Computed values

According to r2SCAN+rVV10, the reaction O-Ta(NMe2)4* + H2O → O-Ta(NMe2)3(OH)* + HNMe2 (co-reactant's ligand exchange; following O-H* + Ta(NMe2)5 → O-Ta(NMe2)4* + HNMe2; the grafted Ta is bonded to two O of the surface) on OH-terminated amorphous InGaZnO₄ (6.9 OH/nm²) (1.16 nm² surface cell) (remark: this method missed its lab check on barriers; a higher saddle may lie on the way; a lower path may exist; one patch of a glass that a learned potential made; the barrier may be largely the molecule's release from another site) has a surface reaction barrier from the adsorbed reactant, E_act of 1.36 eV, a saddle-point energy relative to the separated reactants of 0.45 eV and a reverse activation energy from the adsorbed products of 1.38 eV.
At the r2SCAN+rVV10 level, zinc blende GaN doped with 16.7% Lu on the cation sites (fully relaxed, single Ga₄₀Lu₈N₄₈ SQS) (remark: not checked against measurements) shows a cell parameter a of 4.590 Å.
According to rev-vdW-DF2, atomic hydrogen adsorbed on molybdenum (110) with CH₃ preadsorbed at 5.3 per nm² (surface cell area 1.12 nm²) has a Bader charge on the adsorbate (net) of -0.44 e, a work-function difference between the surface with and without the adsorbate of 0.02 eV and a maximum harmonic vibrational wavenumber of the adsorbate of 1282 cm-1.
According to optB88-vdW//rev-vdW-DF2, adsorbed HCl on Al-terminated Al₃Ti(110) (remark: the same calculation in rev-vdW-DF2 missed its lab check) has an E_ads (negative if bound) of -0.27 eV.
At the DFT (PBEsol) level, Hf₀.₅Zr₀.₅O₂ with the monoclinic P21/c structure and 6.25% cationic substitution by Si (coherent with the (001) plane of the polar phase at 0% biaxial strain, in its own most stable orientation, one SQS supercell (Hf₁₅Zr₁₅Si₂O₆₄)) (remark: not checked against measurements; the monoclinic phase is strongly distorted) shows a pseudocubic lattice parameter, shortest axis of 5.018 Å, a pseudocubic lattice parameter bpc, with apc ≤ bpc ≤ cpc of 5.172 Å and a largest pseudocubic lattice parameter of 5.283 Å.
At the r2SCAN+rVV10 level, a freestanding (011)-oriented HfO₂ thin film 8 cation layers thick, cut from the ferroelectric orthorhombic Pca2_1 phase (bulk P along [001], H₂O surface density of 3 per 37 Å² on each of the two faces) (remark: not checked against measurements; includes the effect of the field from its faces' net charge) shows a surface excess stress per side of the slab, parallel to the 5.22 Å cell axis (negative if compressive) of -1.61 N/m, an excess stress per surface transverse to the 5.22 Å cell edge (positive values tensile) of -1.96 N/m and an absolute excess shear stress per surface along the 5.22 Å lattice vector of 0.11 N/m.
At the r2SCAN+rVV10 level, gadolinium-doped wurtzite GaN (33.3% of cation sites) ((0001) film, biaxial strain ε = -1%, one quasi-random cation arrangement in a Ga₃₂Gd₁₆N₄₈ cell) shows a cell volume divided by the number of cation sites of 26.61 Å^3, a c/a lattice parameter ratio of 1.605, a u_avg (wurtzite internal parameter) of 0.3825 and a half the trace of the in-plane stress tensor (tensile positive) of -2.3 GPa.
At the DFT (r2SCAN) level, As incorporated on the Si sublattice neighboring a native O interstitial (As_Si–Oᵢ) in alpha-quartz SiO₂ (lowest-energy configuration for each charge state) (remark: not checked against measurements) shows a lowest of the three principal elastic dipole components, charge -1, Fermi level pinned to the VBM (positive = lattice dilation) of 0.6 eV, an intermediate principal value of the force dipole tensor (elastic dipole, positive for dilation of the crystal) in the -1 charge state, EF at the valence band top of 8.3 eV and a most positive principal value of the elastic dipole tensor for charge state -1, Fermi level pinned at the VBM (positive for an expansive defect) of 11.6 eV.
According to HISS, a regular Si-Si bond with added NH near the interface of SiO2 on Si(001) (model 3) (1.6 Å into the Si from interface 1) (remark: one site in one model; a lower structure may be missing; not checked against measurements) has an energy released on binding a free NH radical (positive if bound), charge 0 throughout of 4.74 eV, a binding energy (positive if bound) relative to a free NH radical (Fermi level at the VBM of Si) of 4.74 eV, a binding energy (positive if bound) relative to a free NH radical (Fermi level at mid-gap of Si) of 4.74 eV and a binding energy (positive if bound) relative to a free NH radical (Fermi level at the CBM of Si) of 4.74 eV.
At the TASK on r2SCAN geometries level, Si₃Ge (space group P-4m2) in which In replaces 6.25% of the Ge atoms (7.5×10²⁰ cm⁻³) (chemically ordered alloy, periodic neutral impurities, r2SCAN lattice of the undoped host, spin-orbit coupling neglected) (remark: the same calculation in HSE06 missed its lab check) shows a hole effective mass from the plasma frequency of 0.325 mₑ and a ħω_p of 1.79 eV.
At the r2SCAN+rVV10 level, interstitial Ta in 1T-HfS2 (P-3m1) (remark: this charge state isn't settled) shows a r_min(Ta–S), charge state q = +3 of 2.50 Å.
At the PBEsol on HSE06 geometries level, Al incorporated on the Ga sublattice neighboring a native N interstitial (Al_Ga–Nᵢ) in wurtzite GaN (charge +1, spin 1, about Cs symmetry, nucleus: Ga with 4 N at 1.96 Å, 2.92 Å from the atom with the most spin) shows a ⁶⁹Ga quadrupolar coupling constant CQ of 2.50 MHz and an atomic spin population (Voronoi partitioning) of 0.003 electrons.
According to transition-state theory on HSE06-D3(BJ)//r2SCAN+rVV10, the ligand transfer F* + GeCl4 → Cl* + GeFCl3, which hands Cl to a top Zr atom (originally bonded to 6 F) on β-ZrF4(100) (1.54 nm² cell) (remark: r2SCAN+rVV10 missed its lab check on barriers; the products lie above the transition state) has a log10 of the rate in s⁻¹ at which a free site reacts over the barrier with the gas at 1 Torr, 150 °C of -2.7, a log10 of the rate in s⁻¹ at which a free site reacts over the barrier with the gas at 1 Torr, 250 °C of -2.2, a log10 of the rate in s⁻¹ at which a free site reacts over the barrier with the gas at 1 Torr, 350 °C of -1.8, a log10 k_ads→TS (s⁻¹) at 150 °C, adsorbed state as reactant of 2.9, a log10 k_ads→TS (s⁻¹) at 250 °C, adsorbed state as reactant of 4.5 and a log10 k_ads→TS (s⁻¹) at 350 °C, adsorbed state as reactant of 5.7.
According to RPBE, a 2-atom Ir cluster on Ru(0001), with a full layer of H in fcc hollows (putative global minimum, including any reaction with the surface) (remark: the same calculation in r2SCAN+rVV10 missed its lab check; it reacts with the surface, and a lower structure may well be missing) has a cluster binding energy per atom vs. separated adatoms on the surface (positive = bound) of 0.42 eV, an energy per metal atom referenced to the bulk phase of the metal of 1.12 eV and an average binding energy per atom of the supported cluster, free-atom reference (positive = bound) of 5.41 eV.
At the RPBE//rev-vdW-DF2 level, atomic Si adsorbed on Si-terminated tetragonal MoSi2(112) precovered with 4.8 Si per nm² (surface cell area 1.24 nm²) (remark: the same calculation in rev-vdW-DF2 missed its lab check on clean surfaces; an adsorbed state may be short-lived) shows a ΔEf [SiH₄(g)/H₂(g) reference] of 0.05 eV and a shift in adsorption energy vs. the clean surface (positive if weaker) of 0.03 eV.
According to DFT-LDA, yttrium-doped wurtzite Al₀.₆₇Sc₀.₃₃N (16.7% of cation sites) ((0001) film, biaxial strain ε = +3%, one quasi-random cation arrangement in an Al₂₄Sc₁₆Y₈N₄₈ cell) (remark: not checked against measurements; functionals disagree widely) has a static dielectric constant in the c-plane, strain-clamped of 11.80 and an ε∥(0) for E ∥ c at fixed strain of 34.88.